crystal	space group	case	theory	remark	conduction band minimum below the vacuum level [eV]	experiment
ordered Mg0.5Zn0.5O(010) surface	C2/m, monoclinic	7.6 Å film	PBE	-	4.02	-
Li5AlO4	Pmmn	(010) surface, 9.6 Å film	PBEsol	-	1.65	-
hexagonal GeO2(0001) surface	-	5.7 Å film	SCAN	-	5.93	-
orthorhombic LaScO3(001) surface	-	11.3 Å film	r2SCAN+D3(BJ)-ATM	-	1.68	-
BN	P-6m2, hexagonal	2D sheet, 2 layers	r2SCAN	doubtful	1.02	BN (cubic, F-43m): electron affinity = -0.3 eV
Ca3BN3(110) surface	P4/mmm, tetragonal	5.1 Å film	optB88-vdW	-	1.69	-
K4ZnP2(11-20) surface	R-3m, rhombohedral	11.2 Å film	r2SCAN	-	1.83	-
Ga3PAsSb	P3m1	(11-20) surface, 8.2 Å film	PBEsol	-	3.83	-
ordered SnS0.4Se0.6(11-20) surface	R-3m, rhombohedral	8.4 Å film	PW91	-	3.79	-
β-Si3N4	P63/m	(0001) surface, 7.3 Å film	PBE	-	3.88	Si3N4 (amorphous): electron affinity = 2.1 eV
In3PAs2(010) surface	Imm2, orthorhombic	12.8 Å film	PW91	-	4.04	-
ordered In0.5Al0.5Sb(110) surface	I-42d, tetragonal	4.5 Å film	HSE06@PBE	-	3.46	-
ordered InTe0.5S0.5(100) surface	Pmn21, orthorhombic	4.3 Å film	PBE	-	4.36	-
PtS2	P-3m1, trigonal	2D sheet, 1 layer	LDA	-	4.77	-
GeSb2Se2Te2	Cm, monoclinic	2D sheet, 1 layer	HSE06	doubtful	5.61	-
AlAs	-	(110)-oriented film, about 12 Å thick	r2SCAN	-	4.24	-
ordered InAs0.5P0.5(11-20) surface	P3m1, trigonal	4.2 Å film	BLYP	-	3.30	-
Li2SnF6(10-10) surface	P-31m, trigonal	8.7 Å film	HSE06	-	2.68	-
TiWO5(100) surface	Pmn21, orthorhombic	9.5 Å film	revPBE	-	5.16	-
SrCaTi2O6	I-42m	(100) surface, 8.2 Å film	r2SCAN	-	3.54	-
MgZnSSe	P3m1	(11-20) surface, 4.1 Å film	PBE+U	-	3.23	-
HfO2	-	(100)-oriented film, about 9 Å thick, with Zr for the outermost Hf	LDA	-	2.61	-
Rb2SnF6(10-10) surface	P-3m1, trigonal	10.7 Å film	PBE	-	2.04	-
Al2AsSb	P3m1	(11-20) surface, 8.4 Å film	PBE	-	3.89	-